{"formula": "H abstraction from the hfac ligand, Ir(hfac)(CO)₂* → Ir(CF₃C(O)CC(CF₃)O)(CO)₂* + H*, on CH₃-covered Ir(111) (6.2 nm⁻²)", "case": "1.61 nm² cell, hfac: hexafluoroacetylacetonate", "xc": "rev-vdW-DF2", "remark": "this method missed its lab check on clean surfaces' barriers; the barrier may be too high, as the path starts above the reactants' lowest state", "intrinsic activation energy of the surface step, from the adsorbed reactant [eV]": 2.25, "transition-state level on the energy profile, with the gas-phase reactant as zero [eV]": 0.47, "transition-state energy relative to that on the clean surface, both referenced to the gas phase [eV]": 2.26}
{"formula": "reaction Rh(EtCp)(cod)* → Rh(EtCp)* + cod* on Rh(111) precovered with 5.7 NH per nm²", "case": "1.57 nm² cell, cod: 1,5-cyclooctadiene", "xc": "rev-vdW-DF2", "remark": "this method missed its lab check on clean surfaces' barriers; the barrier may be too high, as the path starts above the reactants' lowest state; DFT didn't follow the whole path", "intrinsic activation energy of the surface step, from the adsorbed reactant [eV]": 2.66, "transition-state level on the energy profile, with the gas-phase reactant as zero [eV]": 1.66}